Calculated properties

DFT-LDA run on anatase TiO₂ supercell of 16 formula units with 1 In and 1 Ta substituting for Ti, lowest-energy ordering found, stress-free Pmm2 structure, ideal anatase setting with a ≤ b (remark: the same calculation in PBEsol on the r2SCAN+rVV10 structure missed its lab check) finished: ε_∞ along a = 6.58, high-frequency dielectric constant along b = 6.53, ε_∞ (E ∥ c) = 5.96
DFT-LDA run on LaLuO₃ perovskite, epitaxial (110) film, in-plane biaxial strain of -2%, orthorhombic Pnma, pseudocubic cell with a ≤ b (remark: the same calculation in PBEsol on the r2SCAN+rVV10 structure missed its lab check) finished: ε_∞ along a = 4.76, high-frequency dielectric constant along b = 4.76, ε_∞ (E ∥ c) = 4.52